r2SCAN+U+rVV10 run on monoclinic CsKCo2Br6 in #15 finished: formation energy from the elements = -1.19 eV/atom
DFT (r2SCAN) run on ZrTi2Mn in P4/mmm finished: formation energy from the elements = 0.00 eV/atom
DFT (r2SCAN) run on hexagonal LaAgSn in #187 finished: N_5d(EF) of La in states/(eV·La atom) = 1.37, N_4f(EF) of La in states/(eV·La atom) = 0.078, N_4d(EF) of Ag in states/(eV·Ag atom) = 0.047, N_5s(EF) of Sn in states/(eV·Sn atom) = 0.008, N_5p(EF) of Sn in states/(eV·Sn atom) = 0.28
DFT (r2SCAN) run on orthorhombic NiGe in Pnma finished: mean Bader basin volume V_Bader of Ni = 11.9 Å^3, mean Bader basin volume V_Bader of Ge = 14.7 Å^3